Simulation summary

[DFT (PBE)] rutile HfO2 (P42/mnm): energy relative to the P21/c phase = 22.18 meV/atom
[BLYP] tetragonal WO3 (P4/ncc) (remark: doubtful): energy relative to the P21/c phase = 3.77 meV/atom